Computed values

1. HfMoCl8 (P2): r2SCAN+U+rVV10 volume 26.0 Å³ per atom
2. monoclinic Sn2HgCu2O4 (Pm): PET-MAD, harmonic, on a structure that the potential relaxed and DFT didn't lowest optical phonon at Γ (negative if imaginary) by a learned potential -7 cm⁻¹, highest phonon at Γ without the LO shift by a learned potential 744 cm⁻¹, lowest phonon among the waves that double the cell (negative if imaginary) by a learned potential -46 cm⁻¹, most imaginary phonon (negative, or 0 if there is none) by a learned potential -46 cm⁻¹, top of the phonon spectrum by a learned potential 756 cm⁻¹
3. monoclinic WIrAg2O6 (P2_1/m): DFT (r2SCAN) energy of formation -1.16 eV per atom
4. monoclinic IrPt2CoTe6 (P2/m): r2SCAN+rVV10 density 9.96 g/cm³, energy above competing phases 38 meV/atom, cohesive energy 4.33 eV/atom
5. monoclinic BeAgLiSiS4 (Pc): r2SCANh energy of formation -0.97 eV per atom
6. orthorhombic ZrAgNS (010) surface (Pmn2_1): DFT (r2SCAN) ionization potential 4.82 eV
7. tetragonal hafnia: DFT (r2SCAN) density 10.50 g/cm³, energy above competing phases 48 meV/atom, cohesive energy 7.77 eV/atom [measured: HfO2 (phase not stated): density 10.2 g/cm³, cohesive energy 7.815 eV per atom (heats of formation)]
8. rhombohedral Ir2CeBa4O12 (R-3m): hybrid DFT (HSE06) calculated band gap 2.10 eV